Calculated properties

Sr₄SnGeO₈ (C2/m)
functional: DFT-PBEsol
lowest optical phonon frequency at Γ (imaginary shown as negative): 14.38 cm-1
one-third of the trace of the high-frequency dielectric tensor: 4.055
zero-frequency electronic refractive index (directional average): 2.014

Sc₂SbSe (R3m)
functional: DFT (LDA)
lowest optical phonon frequency at Γ (imaginary shown as negative): 128.1 cm-1